Simulation summary

Formula & Space group & Case & Method & Result \\
\hline
Sr2AuZn3Sn4 & P-4m2 & - & r2SCAN meta-GGA & magnitude of the Au quadrupole coupling constant 123 MHz; position of the highest-frequency peak in the gold NQR spectrum 61.3 MHz \\
poitevinite (CuSO$_4$·H$_2$O) & - & at 300 K & r2SCAN meta-GGA & lattice contribution to the thermal conductivity parallel to a 3.8 W/m·K \\
CuCo$_2$Sc$_2$ & P4/mbm, tetragonal & - & r2SCAN + SOC & magnetocrystalline anisotropy energy per unit volume -0.73 MJ/m³; magnetic anisotropy energy (MAE) -0.18 meV per magnetic atom \\
SnTiO$_4$ & Cmmm, orthorhombic & neutral Va$_{\mathrm{Ti}}$ defect, Ti-rich & r2SCAN meta-GGA & formation energy before relaxation 17.92 eV; change in total magnetization 2 μ_B \\